{"compound": "triclinic SiSn", "space_group": "P1", "system": "N_Sn center (next to 2 Si and 2 Sn), substituted fraction x = 1/16", "method": "r2SCAN meta-GGA", "substitution energy [eV]": 0.35}
{"compound": "Pb2Sn2Se3Te", "space_group": "Pmmm", "system": "Bi substituting for Sn, 1 in 8", "method": "r2SCAN meta-GGA", "remark": "doubtful", "substitution energy [eV]": 0.58}